Compound	Symmetry	Case	Functional	Remark	Calculated E_g [eV]	experiment
rhombohedral Ti4C3Bi(11-20) surface	R-3m	film thickness 7.9 Å	hybrid DFT (HSE06)	-	0.00	-
trigonal TiNbFe4(10-10) surface	P-3m1	film thickness 4.0 Å	PBEsol+DMFT	-	0.00	-
CsHg2GaSe4	I222	(100) surface, 13.3 Å film	hybrid DFT (HSE06)	-	2.70	-
monoclinic Ca2HgBr6	C2/m	-	GLLB-SC	-	3.49	-
InSc2AlO6	Cm	-	HSE03	-	4.92	-
tetragonal Ti5Pd3(110) surface	P4/mmm	film thickness 8.2 Å	N12	-	0.00	-
SrNbIr	P4/nmm	(100) surface, 9.1 Å film	hybrid DFT (HSE06)	-	0.00	-
monoclinic AsSBr	P21/m	-	HISS	-	2.16	AsSBr (phase not stated): optical gap = 2.67 eV (absorption edge)
LaYbO3	Pnma	-	DFT (r2SCAN)	doubtful	0.00	-
orthorhombic TaWS4	Pmmn	-	HSE06+D3(BJ)	-	0.00	-
rhombohedral AuSn2Sb(10-10) surface	R-3m	film thickness 4.8 Å	hybrid DFT (HSE06)	-	0.00	-
tetragonal ScRhPtSn(100) surface	I-4m2	film thickness 8.4 Å	DFT (PBEsol)	-	0.00	-